Computed values

compound  case  theory  remark  result
unsupported (10-10) film of hexagonal (P-3m1) La2O3, 4 cation layers thick  indexed on a 3.9 × 3.9 × 6.1 Å cell, 2×1 cell, with 2 HF taken up on each face per 48 Å² cell  r²SCAN+rVV10  not checked against measurements  change from the bulk in the spacing between cation layers 1 and 2 (counted from the surface, mean of both faces) -1.4 %; change from the bulk in the spacing between cation layers 2 and 3 (counted from the surface, mean of both faces) 0.9 %
a free-standing (011) film of 12 cation layers cut from non-polar orthorhombic (Pbcn) ZrO2  indexed on a 5.0 × 5.6 × 5.2 Å cell, bare  r²SCAN+rVV10  this method missed its lab check; the Pbcn crystal isn't quite a minimum; it may have no barrier to the lower form; only metastable  change from the bulk in the spacing between cation layers 1 and 2 (counted from the surface, mean of both faces) -5.7 %; change from the bulk in the spacing between cation layers 2 and 3 (counted from the surface, mean of both faces) -2.7 %; change from the bulk in the spacing between cation layers 3 and 4 (counted from the surface, mean of both faces) 3.7 %; change from the bulk in the spacing between cation layers 4 and 5 (counted from the surface, mean of both faces) -0.6 %; change from the bulk in the spacing between cation layers 5 and 6 (counted from the surface, mean of both faces) -0.9 %; change from the bulk in the spacing between cation layers 6 and 7 (counted from the surface, mean of both faces) 1.3 %
slab model of the orthorhombic Pca21 HfO2 (111) surface (free-standing, 5 cation layers)  polar axis c, with 4 × (O replaced by NH) on each face per 45 Å² cell  r²SCAN+rVV10  not checked against measurements  change from the bulk in the spacing between cation layers 1 and 2 (counted from the polarization's positive face) -0.4 %; change from the bulk in the spacing between cation layers 2 and 3 (counted from the polarization's positive face) 0.8 %; change from the bulk in the spacing between cation layers 3 and 4 (counted from the polarization's positive face) 0.4 %; change from the bulk in the spacing between cation layers 4 and 5 (counted from the polarization's positive face) -3.1 %
unsupported (001) nanosheet comprising 6 cationic layers of antipolar Pbca-Hf0.5Zr0.5O2  indexed on a 10.0 × 5.2 × 5.1 Å cell, Hf and Zr in alternate planes, with 2 HF taken up on each face per 53 Å² cell  r²SCAN+rVV10  not checked against measurements  change from the bulk in the spacing between cation layers 1 and 2 (counted from the surface, mean of both faces) -2.6 %; change from the bulk in the spacing between cation layers 2 and 3 (counted from the surface, mean of both faces) -0.1 %; change from the bulk in the spacing between cation layers 3 and 4 (counted from the surface, mean of both faces) -0.4 %